| crystal | space group | system | theory | remark | isotropic hyperfine coupling constant of ¹⁷⁷Hf [MHz] | axial part (A∥ − A_iso)/2 of the ¹⁷⁷Hf hyperfine tensor [MHz] |
|---|---|---|---|---|---|---|
| m-hafnia | - | Mo at an interstitial site (Mo(i)), charge -1, spin 1/2, about C1 symmetry, nucleus: Hf with 7 O at 2.12 to 2.27 Å and 1 Mo at 2.53 Å, 2.53 Å from the atom with the most spin | DFT-HSE06 | hardly checked against measurements for such a metal; the isotropic part lacks core polarization | 8.43 | -0.65 |
| HfZrO4 | Pc | vacancy of O next to a vacancy of Zr, polar orthorhombic phase, Hf and Zr in alternate (001) planes, charge -3, spin 1/2, on the O site with 1 Hf and 2 Zr at a mean 2.11 Å, about C1 symmetry, nucleus: Hf with 7 O at 2.03 to 2.28 Å, 3.5 Å from the atom with the most spin | PBEsol on HSE06 geometries | the isotropic part lacks core polarization | 27.0 | 0.74 |
| tetragonal hafnium silicate | I4_1/amd, tetragonal | O vacancy (VO), charge +1, spin 1/2, about Cs symmetry, nucleus: Hf with 7 O at 2.06 to 2.22 Å, 3.12 Å from the atom with the most spin | DD-PBE0 on HSE06 geometries | this charge is never the stable one; the isotropic part lacks core polarization | -6.89 | 1.71 |